Compound  Case  Functional  Remark  Equilibrium defect charge state across the full band gap of In₀.₅Ga₀.₅As [e]
silicon on the gallium site near the interface of Al₂O₃ on cation-terminated In₀.₅Ga₀.₅As(001)  depth 3.7 Å in In₀.₅Ga₀.₅As from interface 1, upper cation-terminated In₀.₅Ga₀.₅As(001)/Al₂O₃ interface  TASK  one site in one model; shallow levels aren't counted  1